{"compound": "Pd6Cu5Ag", "space_group": "Cmmm, #65", "method": "r2SCAN", "average Bader volume of Pd [Å3]": 15.7, "average Bader volume of Cu [Å3]": 11.2, "average Bader volume of Ag [Å3]": 14.9}
{"compound": "SrAu4Ga2Al", "space_group": "R-3m, #166", "method": "r2SCAN", "average Bader volume of Sr [Å3]": 19.4, "average Bader volume of Au [Å3]": 25.4, "average Bader volume of Ga [Å3]": 17.1, "average Bader volume of Al [Å3]": 6.2}
{"compound": "NaAmS2", "space_group": "R-3m", "method": "r2SCAN", "average Bader volume of Na [Å3]": 9.5, "average Bader volume of Am [Å3]": 20.1, "average Bader volume of S [Å3]": 32.5}
{"compound": "Sr4YTi3O12", "space_group": "Im-3m, #229", "method": "r2SCAN", "average Bader volume of Sr [Å3]": 16.6, "average Bader volume of Y [Å3]": 10.9, "average Bader volume of Ti [Å3]": 6.7, "average Bader volume of O [Å3]": 13.6}
{"compound": "NdPd2Si", "space_group": "Pnma, #62", "method": "r2SCAN", "average Bader volume of Nd [Å3]": 18.7, "average Bader volume of Pd [Å3]": 19.9, "average Bader volume of Si [Å3]": 15.4}
{"compound": "SrHfZr2N4", "space_group": "R3m", "method": "r2SCAN", "average Bader volume of Sr [Å3]": 15.8, "average Bader volume of Hf [Å3]": 11.0, "average Bader volume of Zr [Å3]": 11.5, "average Bader volume of N [Å3]": 13.7}
{"compound": "AcRu2Si2", "space_group": "I4/mmm, #139", "method": "r2SCAN", "average Bader volume of Ac [Å3]": 23.6, "average Bader volume of Ru [Å3]": 19.9, "average Bader volume of Si [Å3]": 15.8}
{"compound": "Yb2Co(SO4)2(TeO3)2", "space_group": "P-1", "method": "r2SCAN+U", "average Bader volume of Yb [Å3]": 12.2, "average Bader volume of Co [Å3]": 8.9, "average Bader volume of Te [Å3]": 20.5, "average Bader volume of S [Å3]": 3.5, "average Bader volume of O [Å3]": 15.4}